- the reaction Ru(PhEt)(chd)* → Ru(chd)* + PhEt* on Ru(0001) precovered with 7.5 CO per nm², 1.59 nm² cell, PhEt: ethylbenzene, chd: 1,3-cyclohexadiene: rev-vdW-DF2 (remark: this method missed its lab check on clean surfaces' barriers; any barrier to entering the layer is left out; DFT didn't follow the whole path; the saddle is mainly another motion than the bond's breaking) energy of the transition state relative to the gas-phase reactant -0.81 eV
- fluorinated monoclinic HfO2(001) (7.6 bridging F per nm²) after a further 0.9 replacements per nm² of O by 2 F, recoil ejection of HfF3 from the surface, kick along the outward normal to the group HfF3 as a whole with ligands that it shared with its neighbours, which has 4 Hf-O and 3 F-Hf bonds to the surface and whose Hf lies 2.30 Å below the highest atom, 1.06 nm² cell at 0 K, one trajectory after a recoil of 23.94 eV, the departing fragment being the kicked atoms with any ligands that hung on them, less any that have broken away: r2SCAN molecular dynamics (remark: may be off, as the trajectory didn't conserve energy well) force pulling the departing fragment back (at 276.93 fs) -1.12 eV/Å
- polar orthorhombic (Pca21) ZrO2 with Sc on 6.25% of the cation sites and H on 3.12% of the anion sites, stress-free, one quasi-random Zr30Sc2O62H2 cell, single domain, axis 1 the long one and 3 along the polarization as counted from fluorite: r2SCAN+rVV10 (remark: not checked against measurements) elastic constant C11 369 GPa, elastic constant C22 377 GPa, elastic constant C33 373 GPa, elastic constant C23 125 GPa, elastic constant C13 109 GPa, elastic constant C12 143 GPa
- the transition state of the gas-phase ligand exchange CoCl2 + SiH(CH3)3 → CoHCl + SiCl(CH3)3, quartet path: ωB97X-D3(BJ) magnitude of the imaginary frequency 160 cm-1, Co-Si distance (additional bond between the two reactants) 2.96 Å, Co-Si Mayer bond order (additional bond between the two reactants) 0.19, total Hirshfeld charge on the first reactant's atoms -0.08 e, net spin population on the first reactant's atoms 2.88
- α-cristobalite SiO2(101) surface with 4.9 single silanol groups/nm², reaction Ga-O-H* + SiMe3(NMe2) → Ga-O-SiMe3* + HNMe2 (next cycle's ligand exchange; following O-H* + GaMe3 → O-GaMe2* + CH4 and then O-GaMe2* + H2O → O-GaMe(OH)* + CH4 and then O-GaMe(OH)* + H2O → O-Ga(OH)2* + CH4; the grafted Ga is bonded to one O and one OH of the surface), 1.63 nm² cell: r2SCAN+rVV10 (remark: not checked against measurements; includes a rearrangement of the surface; the starting surface has a lower form) adsorption energy before reaction (negative if bound) -1.45 eV
- alpha-Al2O3, Si substitutional on Al, net spin 1 μB at charge -2 and 0 μB at charge -3: DD-r2SCAN + one-dimensional multiphonon theory with HSE06 coupling (remark: one vibration describes it poorly; such values missed their lab check badly, and real capture can be far faster) direct multiphonon capture cross-section at 300 K (electron capture at charge -2) 3.8e-21 cm²
- borosilicate glass (BSG) with 4 B atoms per 15 Si atoms (Si30B8O72 cell), one NH3 molecule, at one cell's bottleneck, in a ring of 7 Si and 7 O atoms, centred 1.85 Å from the nearest atom of the undisturbed glass, closest contact H to O 2.01 Å: r2SCAN on r2SCAN+rVV10 geometries (remark: not checked against measurements; the glass is a bond-switching model; a lower path may be missing) barrier to permeation (highest point of the easiest path through the glass, relative to the free gas) 0.78 eV, barrier to diffusion (highest point of the easiest path through the glass, relative to the lowest site) 1.61 eV
- nickel at the coincidence-lattice interface of rhodium (111) with the (0001) face of β-phase Si3N4, one solute atom per 1.56 nm², matched at 25:3 surface cells, rotated by 30°, Si3N4 strained by 2% and 2%: DFT (r2SCAN) (remark: not checked against measurements; an idealized interface, with no sites tried inside the Si3N4; the host has moments that may be an artifact; the fracture surfaces are metastable; includes a transfer of charge that parted faces wouldn't have) free-surface segregation energy from a substitutional site in bulk Rh (negative if bound) (solute on the Si3N4 fracture surface) 0.19 eV
- gaseous CoO2, name: cobalt dioxide: G0W0@ωB97X-D3(BJ)//ωB97X-D3(BJ) (remark: not checked against measurements; a ground state's spin is unsure; spin-contaminated) binding energy of occupied level 7 (counted from the highest, with levels of like energy grouped) 12.4 eV, binding energy of occupied level 8 (counted from the highest, with levels of like energy grouped) 12.4 eV, binding energy of occupied level 9 (counted from the highest, with levels of like energy grouped) 12.7 eV, binding energy of occupied level 10 (counted from the highest, with levels of like energy grouped) 13.0 eV, binding energy of occupied level 11 (counted from the highest, with levels of like energy grouped) 14.4 eV, binding energy of occupied level 12 (counted from the highest, with levels of like energy grouped) 14.4 eV
- polar orthorhombic (Pca21) HfO2 with Sc on 6.25% of the cation sites and compensating vacancies on 1.56% of the O sites, clamped to the polar phase's (001) plane at +3% biaxial strain, in its own lowest orientation, one quasi-random Hf30Sc2O63 cell: DFT (r2SCAN) (remark: not checked against measurements) shortest edge of the pseudocubic cell 4.953 Å, middle edge of the pseudocubic cell 5.181 Å, longest edge of the pseudocubic cell 5.397 Å
- amorphous Ga-Zn mixed oxide with a molar Ga-to-Zn ratio of 1:5, Zn atom (bonded to 3 O and 1 H; to 4 O without the defect; 1.62 Å from the defect) at interstitial H (charge -1; as H on metal; nearest metals Zn at 1.6 Å, Zn at 1.6 Å, Zn at 2.8 Å, Zn at 2.9 Å and Zn at 3.2 Å): DFT (r2SCAN) (remark: such values missed their lab check; a learned potential made the glass; usually not the lowest form at this charge; includes a lasting rearrangement of the glass) quadrupole coupling C_Q of ⁶⁷Zn 12.5 MHz, field-gradient asymmetry η 0.09
- AlH3/NiAl(100) (Al-terminated): r2SCAN+rVV10//rev-vdW-DF2 (remark: the same calculation in rev-vdW-DF2 missed its lab check) adsorption energy (negative if bound) -3.23 eV, formation energy (against Al(s) and H2(g)) -1.69 eV
- fluorinated β-Ga2O3(010) with 11.6×10¹⁴ F/cm², ligand transfer F* + TiBr4 → Br* + TiFBr3, which hands Br to a top Ga atom (originally bonded to 3 F and 2 O), 1.37 nm² cell: transition-state theory on r2SCAN+rVV10 (remark: this method missed its lab check on barriers; a higher saddle may lie on the way; the products lie above the transition state; the surface is metastable, as it has a lower form) log10 of the rate constant of crossing the barrier in s⁻¹ (from the adsorbed state, 150 °C) 5.8, log10 of the rate constant of crossing the barrier in s⁻¹ (from the adsorbed state, 250 °C) 7.1, log10 of the rate constant of crossing the barrier in s⁻¹ (from the adsorbed state, 350 °C) 8.0
- added fluorine atom in amorphous Ru72B28, mean over cells, most stable site half filled in equilibrium with ideal F2 gas: PBEsol on rescaled r2SCAN geometries (remark: not checked against measurements; a most stable site has a host atom moved to another place, and a lower one may have been missed; a site's energy may be too low, if the glass itself settled; a learned potential made the glass) log10 of the gas pressure in bar (25 °C) -4.2, log10 of the gas pressure in bar (100 °C) -1.7, log10 of the gas pressure in bar (400 °C) 2.6
- aqueous cleavage of the Si-P bond of SiH2(OH)-PH2 (a cluster model of phosphorus-doped silicon) by HF with H3O⁺, 3 further explicit waters, etchant at 1 mol/L, its parts already together, associative path: ωB97M-V/SMD//B3LYP-D4 (remark: this method missed its lab check) Gibbs energy of the reactant complex relative to the separated reactants (25 °C) 26.7 kJ/mol, Gibbs energy of the first transition state relative to the separated reactants (Si-F forms and 2 H transfers, 25 °C) 52.4 kJ/mol, Gibbs energy of the first intermediate relative to the separated reactants (adduct, 25 °C) 11.5 kJ/mol, Gibbs energy of the second transition state relative to the separated reactants (H transfer, 25 °C) 46.2 kJ/mol, Gibbs energy of the second intermediate relative to the separated reactants (adduct, 25 °C) 8.7 kJ/mol, Gibbs energy of the third intermediate relative to the separated reactants (adduct, 25 °C) -10.8 kJ/mol
- intermetallic CuAu (space group #123), brittle cleavage parallel to the (001) crystallographic plane, L10 structure, cut between atomic planes 1.79 Å apart, with Cu outermost on one side and Au on the other: DFT (r2SCAN) rigid separation energy (at a rigid opening of 1.4 Å) 2.005 J/m², rigid separation energy (at a rigid opening of 1.9 Å) 2.408 J/m², rigid separation energy (at a rigid opening of 2.6 Å) 2.686 J/m², rigid separation energy (at a rigid opening of 3.6 Å) 2.818 J/m², rigid separation energy (rigidly separated, far apart) 2.860 J/m²
- first intermediate of Ti–O bond scission in Ti(OH)3-OTi(OH)3 (TiO2 cluster model) by H3PO4 in water, 1 further explicit water, etchant at 1 mol/L, a path on which the metal first binds the new group; at this point: with the bond whole and a new group other than water on the metal: ωB97M-V/SMD//B3LYP-D4 Ti-O Wiberg bond order (bond to the leaving group) 0.79, intrinsic atomic orbital charge on the central Ti 1.47 e, intrinsic atomic orbital charge on the leaving O -0.73 e
- polar orthorhombic (Pca21) Hf0.5Zr0.5O2 with C on 1.56% of the anion sites and compensating vacancies on 1.56% of the O sites, stress-free, one quasi-random Hf16Zr16CO62 cell, uniform polarization reversal with the polar and spacer layers swapping roles: DFT-LDA (remark: not checked against measurements) energy of the reversed state relative to the start, with the dopants left in place 19.1 meV per formula unit, spontaneous polarization (half the charge switched along c) 51.4 μC/cm²
- homogeneous gas reaction in which TiHF3 and SiH4 swap ligands to yield TiH2F2 and SiH3F: PW6B95-D3(BJ)//ωB97X-D3(BJ) (remark: not checked against measurements) reaction enthalpy at 298 K 94.0 kJ/mol
- polar orthorhombic (Pca21) HfO2 with Y on 6.25% of the cation sites and Ta on 6.25% of the cation sites, (001) film at 0% biaxial strain, one quasi-random Hf28Y2Ta2O64 cell, uniform polarization reversal with oxygen crossing the cation planes, through Pbcm: r2SCAN+rVV10 (remark: this method missed its lab check; real films switch at far lower fields) intrinsic coercive field from the path's steepest slope (forward) 17.8 MV/cm, intrinsic coercive field from the path's steepest slope (backward) 17.8 MV/cm
- Cu2O (space group Pn-3m), Zn on Cu's site next to a vacancy of O, charge -1: DFT (r2SCAN) Bader charge of O (one atom 4.0 Å from the defect's centre) -1.11 e, Bader charge of Cu (mean over 2 atoms 4.2 Å from the defect's centre) 0.53 e, Bader charge of O (one atom 4.6 Å from the defect's centre) -1.09 e
- reaction AlH3(N(CH3)3)* → AlH2(N(CH3)3)* + H* on Rh(111) precovered with 1.3 hfac per nm², 1.57 nm² cell, hfac: hexafluoroacetylacetonate: RPBE//rev-vdW-DF2 (remark: it may split as it lands) activation barrier from the adsorbed reactant 0.08 eV
- single H2 molecule on free-standing pristine H-phase WS2 monolayer, at the transition state for passing through: HSE06-D3(BJ) on r2SCAN+rVV10 geometries (remark: the gas bonds to the opening on its way, and may stay there; the molecule splits and forms again on the way) net spin moment 2 μB, theoretical gap between the filled and empty levels at Γ (in a periodic sheet of 81 atoms) 0.50 eV
- threefold-coordinated Si atom (O_3≡Si•) near the interface of SiO2 on Si(001) (model 2), 2.6 Å into the amorphous SiO2 from interface 1, total charge 0, reaction: Si-H + H2S → Si-SH + H2: r2SCAN+rVV10 + transition-state theory with a kT/h prefactor (remark: one path at one site in one model; not checked against measurements) log10 of the zero-point-corrected forward rate per second (at 125 °C) -17.7, log10 of the zero-point-corrected forward rate per second (at 400 °C) -4.9, log10 of the zero-point-corrected reverse rate per second (at 125 °C) -16.1, log10 of the zero-point-corrected reverse rate per second (at 400 °C) -4.0
- slab of Pca2_1 Hf0.5Zr0.5O2(001) in contact on both sides with the Si face of short-circuited CoSi2(001) electrodes, 8 cation planes thick, ordered alloy, fluorite-type CoSi2 strained to fit the film, abrupt single-domain model, polarization counted from cubic fluorite, with 1/2 O removed and 1/2 N added for each outermost cation at its top interface, polarized toward the top interface: r2SCAN+rVV10 (remark: not checked against measurements) mean out-of-plane polar cation-anion offset in the bulk 0.29 Å
- Co (space group #194), unsupported (0001) film with a thickness of 1.19 nm, made, 6 atomic layers, with 9.6 F atoms/nm² adsorbed in an ordered layer on the top face: r2SCAN on rescaled PBEsol geometries (remark: this method missed its lab check on elements' work functions) work function (mean of the top and bottom faces) 5.53 eV
- amorphous phase of In-Ga-Zn-O with 5:1:3 cation stoichiometry, O atom (neighbours Ga at 1.92 Å (which has 4 O), Zn at 2.04 Å (4 O), Zn at 2.16 Å (5 O), In at 2.25 Å (5 O); 2.76 Å from the defect) at an O vacancy holding one H (charge +1; as H on metal; the missing O was bonded to 2 In and 2 Zn; nearest metals Zn at 1.8 Å, In at 2.2 Å, In at 2.2 Å, Zn at 2.9 Å and Zn at 3.5 Å): LAK ΔSCF on r2SCAN geometries (remark: not checked against measurements; a learned potential made the glass; without the cell's charged background, about 0.2 eV higher per unit of positive charge) core-level O 1s binding-energy shift (relative to its element's mean in the defect-free film) 0.57 eV
- pristine NiSi(010) in the Pnma setting with b as the smallest lattice parameter, N atom (bonded to 2 C and Ta, and to Si of the surface) of intact adsorbed Ta(NMe2)5, coverage 0.44 per nm²: r2SCAN ΔSCF on r2SCAN+rVV10 geometries (remark: not checked against measurements; the thin slab distorts; the surface is metastable, as it has a lower form; at best metastable, as a reacted form is lower) core-level N 1s binding-energy shift (relative to N bonded to 2 C and Ta in gaseous Ta(NMe2)5, a mean over 5 such atoms, after adding the adsorbate-free surface's work function) 1.82 eV, initial-state part of the N 1s shift (relative to N bonded to 2 C and Ta in gaseous Ta(NMe2)5, a mean over 5 such atoms, after adding the adsorbate-free surface's work function) 3.71 eV, final-state (screening) part of the N 1s shift (relative to N bonded to 2 C and Ta in gaseous Ta(NMe2)5, a mean over 5 such atoms, after adding the adsorbate-free surface's work function) -1.89 eV
- near-interface Si-O bond in HfO2/SiO2 on Si0.75Ge0.25(001) strained to the Si lattice, 0.5 Å into the amorphous SiO2 from interface 1, the upper (001) face of Si0.75Ge0.25 against SiO2, total charge 0, reaction: Si-O + HCl → Si-Cl + H-O: HSE06 + transition-state theory with a kT/h prefactor (remark: one path at one site in one model; an end point may not be fully relaxed; not checked against measurements) log10 of the zero-point-corrected forward rate per second (at 125 °C) 4.0, log10 of the zero-point-corrected forward rate per second (at 400 °C) 7.8, log10 of the zero-point-corrected reverse rate per second (at 125 °C) 5.1, log10 of the zero-point-corrected reverse rate per second (at 400 °C) 8.5
- amorphous In-Zn mixed oxide with a molar In-to-Zn ratio of 5:1, O atom (bonded to 3 In and 1 Zn; 3.02 Å from the defect) at an O vacancy (charge +2; the missing O was bonded to 3 In; nearest metals In at 2.3 Å, In at 2.5 Å, In at 3.2 Å, In at 3.6 Å and In at 3.7 Å): DFT (r2SCAN) (remark: such values missed their lab check; a learned potential made the glass; includes a lasting rearrangement of the glass; the sign means little, as η is near 1) quadrupole coupling C_Q of ¹⁷O 3.05 MHz, field-gradient asymmetry η 0.93
- surface dissociation step Al(C2H5)3F* + * → Al(C2H5)3* + F* on Al/Ru-terminated RuAl(110): optB88-vdW//rev-vdW-DF2 (remark: the same calculation in rev-vdW-DF2 missed its lab check; a bond is so stretched that an adsorbate may be little more than its pieces) activation barrier from the adsorbed reactant 0.25 eV
- CH3NCH2 adsorbed on Pt(111): optB88-vdW//rev-vdW-DF2 (remark: the same calculation in rev-vdW-DF2 missed its lab check on binding energies) harmonic free energy of adsorption at 10 Pa (200 °C) -0.14 eV, harmonic free energy of adsorption at 10 Pa (300 °C) 0.15 eV, harmonic free energy of adsorption at 10 Pa (400 °C) 0.43 eV